At the r2SCAN level, MgCo6Zn6 (Immm) shows a cell parameter a of 4.838 Å, a b lattice parameter of 8.381 Å and a c-axis length of 8.442 Å.

At the MACE-MPA-0 (machine-learned potential) level, CaGa₂AsPO₇ (R3) shows a heat of formation of -2.1 eV/atom.

According to LDA, a thin (112̄0)-oriented layer of YAu₂In (roughly 9 angstroms thick, using the ordered phase's crystallographic axes, outermost gold atoms replaced by platinum) has a WF of 4.2 eV.

At the r2SCAN+rVV10 level, the point defect V_Mg⁰ (11-fold site) in Mg₈Au₃Bi₂ (Cmmm) (26-atom supercell, elemental reference states) shows an E_form of 1.4 eV.

At the HSE06 level, a CaNb₂O₆(010) slab (C2/m) (5.7 Å thick layer) shows a mean NN distance of 1.882 Å, a geometric slab thickness excluding atomic radii of 4.768 Å and a closest atom–atom distance of 1.742 Å.

According to HSE06, the point defect V_La⁰ (next to 12 La) in MgLa₇ (Fm3̄m) (supercell size: 32 atoms, chemical potential limit: Mg-rich) (remark: doubtful: it includes the strain energy of another functional's geometry) has an E_form of 1.6 eV.

At the LDA level, ScCuIn (P6̄2m) shows a density of electronic states g(E) within roughly 0.2 eV on either side of the Fermi level of 0.441 states/eV per atom.

According to PBEsol, the (110) surface of Mn2FeAs (F-43m) (6.0 Å film) (remark: doubtful) has a WF of 4.5 eV.

According to HSE06, a RbHgF₂Br(010) slab (P2₁/m) (4.8 Å thick layer) has an IP of 7.0 eV.

According to LDA, a thin (001)-oriented layer of Rb (approx. thickness 11 Å, Cs instead of the outermost Rb) (remark: doubtful) has a density of electronic states g(E) within roughly 0.2 eV on either side of the Fermi level of 1.270 states/eV per atom.

According to PBEsol, MnRh₅Se₈ (I4̄m2) has a cell parameter a of 7.243 Å and a c-axis length of 10.24 Å.

At the PBEsol+DMFT level, the point defect Cr_Pt in L12 PtCu₃ (1/8 substitution) shows a largest persistent d-electron local moment in the paramagnet of 4.238 μ_B and a max. d-shell μ_inst of 4.332 μ_B.